First-principles data

Within r2SCAN meta-GGA, UWN4 (P4/mmm, #123) (+1.5% biaxial strain in the (001) plane, other dimensions held) is found to have a frequency of the lowest Γ-point optical mode (negative values denote imaginary frequencies) of -471.3 1/cm. Within Stillinger-Weber (force field), HgZn3Se4 (P-4m2, #115) is found to have a frequency of the lowest Γ-point optical mode (negative values denote imaginary frequencies) of 52.28 1/cm. CoNi5 (Amm2) was studied in EAM (force field), where its frequency of the lowest Γ-point optical mode (negative values denote imaginary frequencies) equals 121.0 1/cm. Within DFT (PBEsol), Pb3Ge3S2Se4 (P-3m1, #164) is found to have a frequency of the lowest Γ-point optical mode (negative values denote imaginary frequencies) of -58.56 1/cm. Mg2NiAg (Fm-3m, #225) was studied in MACE-MPA-0 (machine-learned potential), where its frequency of the lowest Γ-point optical mode (negative values denote imaginary frequencies) equals 95.73 1/cm. Within DFT (PBEsol), Na5NpO6 (C2/m) (+1.5% biaxial strain in the (100) plane) is found to have a frequency of the lowest Γ-point optical mode (negative values denote imaginary frequencies) of 49.56 1/cm, a mean clamped-ion dielectric constant of 3.380 and a n_avg (long-wavelength limit, mean over directions) of 1.839. Au2SnS2Se (Cmc21, #36) was studied in r2SCAN meta-GGA, where its frequency of the lowest Γ-point optical mode (negative values denote imaginary frequencies) equals 30.01 1/cm. Within SevenNet-0 (machine-learned potential), Mn5B2Ga (I4/mcm, #140) is found to have a frequency of the lowest Γ-point optical mode (negative values denote imaginary frequencies) of 65.71 1/cm. Within MACE-MPA-0 (machine-learned potential), La2Mo2Al2C (C2/m, #12) is found to have a frequency of the lowest Γ-point optical mode (negative values denote imaginary frequencies) of 91.41 1/cm. Within MACE-MPA-0 (machine-learned potential), Au2In2SnSb (R3m, #160) is found to have a frequency of the lowest Γ-point optical mode (negative values denote imaginary frequencies) of 32.19 1/cm. Sc2SiS (R-3m, #166) was studied in SevenNet-l3i5 (machine-learned potential), where its frequency of the lowest Γ-point optical mode (negative values denote imaginary frequencies) equals 164.3 1/cm. La3HfN2 (I4/mmm, #139) was studied in PET-OMat-S (machine-learned potential), where its frequency of the lowest Γ-point optical mode (negative values denote imaginary frequencies) equals 81.84 1/cm. BiGa2FeO6 (R3, #146) was studied in MACE-MPA-0 (machine-learned potential) (remark: not the ground state), where its frequency of the lowest Γ-point optical mode (negative values denote imaginary frequencies) equals 114.1 1/cm. Within HSE06 hybrid DFT, IrPd (I41/amd, #141) is found to have a frequency of the lowest Γ-point optical mode (negative values denote imaginary frequencies) of 136.4 1/cm. Within r2SCAN meta-GGA, beta-UCdO4 (+1.6% uniaxial strain along [001]) is found to have a frequency of the lowest Γ-point optical mode (negative values denote imaginary frequencies) of 87.12 1/cm, a mean clamped-ion dielectric constant of 4.902 and a n_avg (long-wavelength limit, mean over directions) of 2.214. Within MACE-MPA-0 (machine-learned potential), ScInO3 (R-3, #148) is found to have a frequency of the lowest Γ-point optical mode (negative values denote imaginary frequencies) of 116.2 1/cm. Within r²SCAN+D3(BJ), CO2 (P42/mnm, #136) is found to have a frequency of the lowest Γ-point optical mode (negative values denote imaginary frequencies) of 102.6 1/cm. Within HSE06 hybrid DFT, Sc2CuAl3 (P3m1, #156) is found to have a frequency of the lowest Γ-point optical mode (negative values denote imaginary frequencies) of 132.1 1/cm. Within rVV10, C14H14PtO16 (P-1) is found to have a frequency of the lowest Γ-point optical mode (negative values denote imaginary frequencies) of 48.09 1/cm. Within MACE-MPA-0 (machine-learned potential), MgHfO3 (P4mm, #99) (remark: doubtful: it relaxed to a cell whose proportions differ from the given one's by over 8%) is found to have a frequency of the lowest Γ-point optical mode (negative values denote imaginary frequencies) of 117.9 1/cm. Within r²SCAN+D3(BJ), cinnabar-type HgSe (P3221) (at 2 GPa) is found to have a frequency of the lowest Γ-point optical mode (negative values denote imaginary frequencies) of 32.80 1/cm. Within PET-MAD-S 1.6 (machine-learned potential), CdPbSeTe (P4/nmm, #129) is found to have a frequency of the lowest Γ-point optical mode (negative values denote imaginary frequencies) of -85.73 1/cm. GeSi7 (I-42m, #121) was studied in r2SCAN meta-GGA, where its frequency of the lowest Γ-point optical mode (negative values denote imaginary frequencies) equals 138.9 1/cm. Within PET-OMat-S (machine-learned potential), Mg2Pt9Ni (P4/mmm, #123) is found to have a frequency of the lowest Γ-point optical mode (negative values denote imaginary frequencies) of 54.01 1/cm. Pb2CdS2Se (Imm2) was studied in MACE-MPA-0 (machine-learned potential), where its frequency of the lowest Γ-point optical mode (negative values denote imaginary frequencies) equals -65.04 1/cm. Within MACE-MPA-0 (machine-learned potential), CdZrO3 (R-3) is found to have a frequency of the lowest Γ-point optical mode (negative values denote imaginary frequencies) of 102.4 1/cm. Ta2MoO8 (Cmm2, #35) was studied in PET-MAD-S 1.6 (machine-learned potential), where its frequency of the lowest Γ-point optical mode (negative values denote imaginary frequencies) equals -338.3 1/cm. Within PET-OMat-S (machine-learned potential), Au2CoGeS4 (Pmn21, #31) (remark: not the ground state; doubtful: it relaxed to a cell whose proportions differ from the given one's by over 8%) is found to have a frequency of the lowest Γ-point optical mode (negative values denote imaginary frequencies) of 28.78 1/cm. Co3Ni3Pd2 (Pmmm, #47) was studied in PET-OMat-S (machine-learned potential), where its frequency of the lowest Γ-point optical mode (negative values denote imaginary frequencies) equals 108.0 1/cm. Rh3Ni2Cu (P3m1, #156) was studied in PET-OMat-S (machine-learned potential), where its frequency of the lowest Γ-point optical mode (negative values denote imaginary frequencies) equals 58.66 1/cm. TaV4W5 (P4/mmm, #123) was studied in PET-MAD-S 1.6 (machine-learned potential), where its frequency of the lowest Γ-point optical mode (negative values denote imaginary frequencies) equals 45.23 1/cm. Sr2Rh2Ni (Immm, #71) was studied in PET-OMat-S (machine-learned potential), where its frequency of the lowest Γ-point optical mode (negative values denote imaginary frequencies) equals 70.38 1/cm.